Calculated properties

A surface Ga atom (bonded to 5 O, and to O of the adsorbate; 1.7 Å below the adsorbate-free surface's top heavy atom) beside the adsorbed product of the step O-Sn(NMe2)3* + H2O → O-Sn(NMe2)2(OH)* + HNMe2 (earlier: Sn(NMe2)4 binds at O-H and loses NMe2 as HNMe2) on hydroxylated (010) surface of β-Ga2O3 with OH densities of 5.8 nm⁻² (terminal) and 5.8 nm⁻² (bridging) (at a coverage of 0.73/nm²) was studied in r²SCAN ΔSCF on r²SCAN+rVV10 geometries (remark: its lab check passed, but had no case like this; its calibration, in a metal, may not carry over; the product may have lower forms), where its Ga 2p3/2 core-level binding energy (CLBE, from the surface's pre-adsorption vacuum level, aligned to one measured peak) equals 1122.39 eV.
Within HSE06 ΔSCF on r²SCAN+rVV10 geometries, a surface Ga atom (bonded to 2 As, and to 2 F of the adsorbate; 0.5 Å below the adsorbate-free surface's top heavy atom) beside reacted ClF3 (split into Cl (on As), F (on As) and 2 × F (on Ga)) on bare GaAs(110) (coverage 0.74 per nm²) (remark: its lab check passed, but had no case like this; its calibration, in a metal, may not carry over; other products may be lower) is found to have a Ga 2p3/2 core-level binding energy (CLBE, from the surface's pre-adsorption vacuum level, aligned to one measured peak) of 1122.29 eV.
Within HSE06 ΔSCF on r²SCAN+rVV10 geometries, a surface Ga atom (bonded to 3 N, and to O of the adsorbate; 0.1 Å below the adsorbate-free surface's top heavy atom; one of 2 alike) beside reacted H2O2 (split into HO2 (on Ga) and H (on N)) on clean GaN(10-10) (at a coverage of 1.01/nm²) (remark: its lab check passed, but had no case like this; its calibration, in a metal, may not carry over; other products may be lower) is found to have a Ga 2p3/2 core-level binding energy (CLBE, from the surface's pre-adsorption vacuum level, aligned to one measured peak) of 1121.96 eV.